At the r2SCAN-D4//ωB97X-D3(BJ) level, the gas-phase dissociative electron attachment e⁻ + AlH2(NiPr2) → AlH(NiPr2) + H⁻ (remark: not checked against measurements) shows a thermochemical threshold at 0 K of 2.76 eV.

According to r2SCAN-D4//ωB97X-D3(BJ), the gas-phase dissociative electron attachment e⁻ + Rh(hfac)(cod) → Rh(hfac)⁻ + cod (cod: 1,5-cyclooctadiene, hfac: hexafluoroacetylacetonato) (remark: not checked against measurements) has a thermochemical threshold at 0 K of 2.23 eV.

According to ωB97M-V//ωB97X-D3(BJ), the gas-phase ion-pair formation e⁻ + ZrCl4(SMe2) → ZrCl3(SMe2)⁺ + Cl⁻ + e⁻ (remark: not checked against measurements) has a thermochemical threshold at 0 K of 7.29 eV.

According to PBE0-D3(BJ)//ωB97X-D3(BJ), the gas-phase dissociative electron attachment e⁻ + GeCl3(OPh) → GeCl3 + OPh⁻ (remark: not checked against measurements) has a thermochemical threshold at 0 K of 0.51 eV.

At the B2GP-PLYP-D3(BJ)//ωB97X-D3(BJ) level, the gas-phase dissociative ionization e⁻ + Ni(acac)2 → Ni(acac) + acac⁺ (rearranged) + 2 e⁻ (acac: acetylacetonato) (remark: not checked against measurements; a ground state's spin is unsure) shows a thermochemical threshold at 0 K of 11.56 eV.

According to CCSD(T)//ωB97X-D3(BJ), the gas-phase dissociative electron attachment e⁻ + AsEt2 → AsEt⁻ + C2H5 (remark: not checked against measurements) has a thermochemical threshold at 0 K of 1.59 eV.

According to B2GP-PLYP-D3(BJ)//ωB97X-D3(BJ), the gas-phase ion-pair formation e⁻ + Zn(OEt) → Zn⁺ + OEt⁻ + e⁻ (remark: not checked against measurements) has a thermochemical threshold at 0 K of 8.89 eV.

At the B2GP-PLYP-D3(BJ)//ωB97X-D3(BJ) level, the gas-phase dissociative electron attachment e⁻ + WO(OMe) → W(OMe)⁻ + O (remark: not checked against measurements) shows a thermochemical threshold at 0 K of 7.19 eV.